{"formula": "willemite-II trisilicon tetranitride", "sg": "I-43d, #220", "case": "-0.5% (001) biaxial strain", "xc": "GFN1-xTB (tight binding)", "total energy per atom referenced to zero strain [meV atom⁻¹]": 0.486, "average of the two in-plane principal stresses (tension taken as positive) [GPa]": -1.496}